Computed values

the aqueous oxidation of the Si-H bond of Si(SiH3)(CH3)(OH)-H (a cluster model of silicon with carbon) by peracetic acid, 3 further explicit waters, etchant at 1 mol/L, multistep oxidation; PBE0-D3(BJ)/SMD//B3LYP-D4 (remark: this method missed its lab check; the change with temperature is unreliable; a lower path may exist); log10 of the pseudo-first-order Eyring rate constant per bond in s⁻¹ at 80 °C and 1 mol/L etchant -4.0
aqueous Ge–Si oxidation reaction between H2O2 and the Ge(SiH3)(OH)2–SiH3 molecular cluster model of SiGe, no further explicit waters, etchant at 1 mol/L, one-step oxidation; LC-ωPBE-D3(BJ)/SMD//B3LYP-D4 (remark: this method missed its lab check; the change with temperature is unreliable; B3LYP-D4 and ωB97M-V disagree, so the saddle may be misplaced; a lower path may exist; ωB97M-V's barriers for Ge and SiGe are far above those from measured etch rates); log10 of the pseudo-first-order Eyring rate constant per bond in s⁻¹ at 80 °C and 1 mol/L etchant -16.1
aqueous cleavage of the In-O bond of [In(OH)3-OSi(OH)3]⁻ (a cluster model of a silicate of In) by water, +3 explicit H2O, pure H2O, hydrolysis; ωB97M-V/C-PCM//B3LYP-D4 (remark: this method missed its lab check; the change with temperature is unreliable; the metal has fewer neighbors than in many solids, so may react far more easily than its film; the metal may hold too few waters; ωB97M-V's barriers on metals are below measured ones; forms with a further bridge, which can be much lower, were left out); per-bond log10 TST rate (rate in s⁻¹) in water alone at T = 80 °C 9.6; per-bond log10 TST rate (rate in s⁻¹) in water alone at T = 160 °C 8.4
aqueous reaction in which F⁻ breaks the Ge-Ge bond of the Ge model cluster GeH(GeH3)(OH)-GeH3, reactants plus 3 explicit H2O, etchant conc. 1 M, direct non-adduct route; LC-ωPBE-D3(BJ)/SMD//B3LYP-D4 (remark: this method missed its lab check; the change with temperature is unreliable; ωB97M-V's barriers for Ge and SiGe are far above those from measured etch rates); log10 of the pseudo-first-order Eyring rate constant per bond in s⁻¹ at 80 °C and 1 mol/L etchant -9.1
Si-H oxidation of Si(OH)F2-H by CH3COOOH(aq), stepwise oxidative pathway, 1 M etchant, 3 added explicit waters; LC-ωPBE-D3(BJ)/SMD//B3LYP-D4 (remark: this method missed its lab check; the change with temperature is unreliable); log10 of the pseudo-first-order Eyring rate constant per bond in s⁻¹ at 80 °C and 1 mol/L etchant -3.6
the aqueous cleavage of the Si-O bond of Si(OH)2-O in the ring Si(OH)2O(SiH2O) (a cluster model of strained SiO2) by HF2⁻, 3 further explicit waters, etchant at 1 mol/L, associative path; ωB97M-V/C-PCM//B3LYP-D4 (remark: this method missed its lab check; the change with temperature is unreliable); log10 of the pseudo-first-order Eyring rate constant per bond in s⁻¹ at 80 °C and 1 mol/L etchant 8.1
aqueous-phase reaction Si(SiH3)(SnH3)(OH)-SiH3 + F⁻ (Si–Si cleavage, SiGeSn cluster model), 1 M etchant, 3 more waters treated explicitly, associative channel; r2SCAN-D4/SMD//B3LYP-D4 (remark: this method missed its lab check; the change with temperature is unreliable); log10 of the pseudo-first-order Eyring rate constant per bond in s⁻¹ at 80 °C and 1 mol/L etchant 0.4
the aqueous cleavage of the Si-O bond of Si(OH)F2-OSiH3 (a cluster model of SiO2) by HF with acetic acid, 3 further explicit waters, etchant at 1 mol/L, its parts already together, associative path; r2SCAN-D4/SMD//B3LYP-D4 (remark: this method missed its lab check; the change with temperature is unreliable); per-bond log10 TST rate (rate in s⁻¹) for 1 M preassociated etchant at T = 80 °C 7.2
aqueous cleavage of the Si-O bond of Si(OH)2-O in the ring Si(OH)2O(Si(OH)2O)3 (a cluster model of SiO2) by H3PO4, 1 M etchant, 3 more waters treated explicitly, associative channel; PBE0-D3(BJ)/SMD//B3LYP-D4 (remark: this method missed its lab check; the change with temperature is unreliable); log10 of the pseudo-first-order Eyring rate constant per bond in s⁻¹ at 80 °C and 1 mol/L etchant 1.6; log10 of the pseudo-first-order Eyring rate constant per bond in s⁻¹ at 160 °C and 1 mol/L etchant 2.4
Si(CH3)3–OSiH3 + H3O⁺(aq) (Si–O acid hydrolysis, low-k OSG cluster model), reactants plus 3 explicit H2O, etchant conc. 1 M, direct non-adduct route; r2SCAN-D4/SMD//B3LYP-D4 (remark: this method missed its lab check; the change with temperature is unreliable; probably too high, as the hydronium must stay beside the bond); log10 of the pseudo-first-order Eyring rate constant per bond in s⁻¹ at 80 °C and 1 mol/L etchant -3.4; log10 of the pseudo-first-order Eyring rate constant per bond in s⁻¹ at 160 °C and 1 mol/L etchant -1.8
oxidation of the Ge-H bond in the SiGe cluster model GeH(SiH3)F-H by aqueous peracetic acid, stepwise oxidative pathway, 1 M etchant, 3 added explicit waters; PBE0-D3(BJ)/SMD//B3LYP-D4 (remark: this method missed its lab check; the change with temperature is unreliable; B3LYP-D4 and ωB97M-V disagree, so the saddle may be misplaced; ωB97M-V's barriers for Ge and SiGe are far above those from measured etch rates); log10 of the pseudo-first-order Eyring rate constant per bond in s⁻¹ at 80 °C and 1 mol/L etchant -3.5
aqueous Si(GeH3)3-GeH3 + OH⁻ reaction (Si–Ge cleavage, SiGe cluster model), 1 M etchant, 3 more waters treated explicitly, associative channel; LC-ωPBE-D3(BJ)/SMD//B3LYP-D4 (remark: this method missed its lab check; the change with temperature is unreliable; ωB97M-V's barriers for Ge and SiGe are far above those from measured etch rates); log10 of the pseudo-first-order Eyring rate constant per bond in s⁻¹ at 80 °C and 1 mol/L etchant 0.6
oxidation by aqueous H2O2 of the Si–Si bond in silicon modeled as a SiF3–SiH3 cluster, stepwise oxidative pathway, 1 M etchant, 3 added explicit waters; PBE0-D3(BJ)/SMD//B3LYP-D4 (remark: this method missed its lab check; the change with temperature is unreliable); log10 of the pseudo-first-order Eyring rate constant per bond in s⁻¹ at 80 °C and 1 mol/L etchant 4.2
water-induced Si–Br bond scission in the SiH2(SiH3)–Br cluster model of post-halogen-etch Si in aqueous media, 3 additional explicit water molecules, pure water, associative mechanism; PBE0-D3(BJ)/SMD//B3LYP-D4 (remark: this method missed its lab check; the change with temperature is unreliable; rough, as its top isn't a saddle); per-bond log10 TST rate (rate in s⁻¹) in water alone at T = 80 °C 8.1; per-bond log10 TST rate (rate in s⁻¹) in water alone at T = 160 °C 7.7
aqueous cleavage of the Si-O bond of Si(C3H7)(OH)2-OSiH3 (a cluster model of a low-k film or a silane's monolayer) by water (helped by H3PO4), 1 M etchant, 3 more waters treated explicitly, associative channel; LC-ωPBE-D3(BJ)/SMD//B3LYP-D4 (remark: this method missed its lab check; the change with temperature is unreliable); log10 of the pseudo-first-order Eyring rate constant per bond in s⁻¹ at 80 °C and 1 mol/L etchant -2.2; log10 of the pseudo-first-order Eyring rate constant per bond in s⁻¹ at 160 °C and 1 mol/L etchant -1.4
cleavage of the Si–O bond by HCl in water for the Si(OH)2F-OSiH3 cluster model of SiO2, 1 M pre-complexed etchant, +3 explicit H2O, direct reaction, no adduct formed; ωB97M-V/C-PCM//B3LYP-D4 (remark: this method missed its lab check; the change with temperature is unreliable); per-bond log10 TST rate (rate in s⁻¹) for 1 M preassociated etchant at T = 80 °C -0.7